Calculated properties

Compound  Symmetry  Case  lab value  Functional  Remark  Result
MoTaV2O8  No. 8  -  -  SevenNet-0 (machine-learned potential)  -  VRH shear modulus G 32.37 GPa; modulus of elasticity (Hill average) 89.55 GPa; highest Γ-point phonon frequency of the simulation cell 788.0 cm^-1; Poisson's ratio ν_H in the Hill approximation 0.383; longitudinal sound velocity v_l (polycrystalline) 5.712 km/s; transverse wave speed c_T in a polycrystalline solid 2.485 km/s
scheelite-type BaWO4  I41/a  (001) surface, 6.5 Å film  -  optB88-vdW  -  ionization potential (IP) 6.71 eV
CdSiMoO6  No. 149  neutral O vacancy, simulation box of 27 atoms  -  PBEsol  -  greatest distance moved by any host atom 0.427 Å
WC-type molybdenum monophosphide  -  (11-20) face, 8.0 Å thick film  -  PBEsol  -  mean NN distance 2.401 Å; vertical distance between the film's topmost and bottommost nuclei 6.657 Å; minimum interatomic distance 2.370 Å
HfTiS2Se2  P3m1  Te substituting for S (next to 3 Hf), 1 in 8  -  PET-MAD-S 1.6 (machine-learned potential)  doubtful: it includes the strain energy of another functional's geometry  substitution energy 1.38 eV
hafnium(IV) selenide  No. 194  -  -  PBE+D3(BJ)  doubtful  N(E) within ~0.2 eV of E_F 0.160 states/eV per atom
Cs3V2CrF12  No. 38  -  -  PBEsol  -  theoretical density 4.188 g/cm³; mean NN distance 2.097 Å; a-axis length 3.897 Å; lattice parameter b 16.60 Å; unit cell dimension c 9.569 Å; average distance from V to its 6 nearest neighbors 1.923 Å
ordered Ge0.5Si0.5O2  No. 14  (001) face, 4.7 Å thick film  -  PBE+D3(BJ)  -  E_vac − E_CBM 3.67 eV
ReCrO6  No. 123  -  -  r2SCAN  doubtful  N(E) within ~0.4 eV of E_F 0.274 states/eV per atom
delta′-Ti2N  I41/amd  (100) surface, 10.3 Å film  -  PBEsol  -  mean NN distance 2.022 Å; vertical distance between the film's topmost and bottommost nuclei 8.422 Å; minimum interatomic distance 1.993 Å
ordered AgCl0.5Br0.5  No. 166  (11-20) face, 7.9 Å thick film  -  PBE  -  ionization potential (IP) 5.60 eV
Cd2MnS3  No. 44  -  -  PBE  -  calculated band-gap energy 0.60 eV
NbPt2  No. 71  (010) face, 9.9 Å thick film  -  PBE  -  N(E) within ~0.2 eV of E_F 0.895 states/eV per atom
aluminium antimonide  -  (110) face, 13.2 Å thick film  ionisation energy = 5.22 eV (single crystal, (110) face, 2e+17 carriers per cm³, 300 K, p-type, photoemission threshold)  PBEsol  -  ionization potential (IP) 4.88 eV
Sc2AlGaO6  No. 146  substitutional Ti impurity at the Sc site (site 2 of 2), 1/8 substitution  -  PBEsol  -  a-axis length 5.115 Å; unit cell dimension c 13.46 Å; average distance from the impurity site to the 6 nearest atoms 2.063 Å; volume change per atom -0.345 %
ZnCdC2O6  R-3  -  -  PBE  -  static k value 10.4
SrBaNb2O6  No. 225  neutral O vacancy, 30-atom cell, μ_i = μ_i(pure element)  -  SevenNet-l3i5 (machine-learned potential)  -  formation energy 5.83 eV
HfSnS2Se2  No. 6  isolated sheet, layer count 2  -  PET-OMat-S+D3(BJ) (machine-learned potential)  -  cleavage energy 0.37 J m-2
CdSn5O6  No. 6  -  -  PBE+D3(BJ)  -  a-axis length 6.012 Å; lattice parameter b 3.873 Å; unit cell dimension c 8.900 Å; theoretical density 6.475 g/cm³; mean NN distance 2.173 Å; conventional-cell β 97.09 °
LiNbO3-type lithium metatantalate  -  (11-20) face, 10.3 Å thick film  -  PBE  -  E_vac − E_CBM 3.23 eV
BiSbTe3  No. 160  -  -  vdW-DF-cx  doubtful: the gap is so narrow that the bands may be crossed or inverted  calculated lowest direct band-gap energy E_dir 0.050 eV
Pt3S2Se4  P-3m1  Rh substituting for Pt (next to 6 Se), 1 in 12  -  PET-MAD-S 1.6 (machine-learned potential)  doubtful: it includes the strain energy of another functional's geometry  substitution energy -0.26 eV
Hf2ZrC3  No. 164  (10-10) face, 8.5 Å thick film  -  PBEsol  -  work function 3.91 eV
BaSrZrSnO6  No. 82  -  -  PBE  doubtful  reciprocal of the direction-averaged inverse hole effective mass 2.435 m₀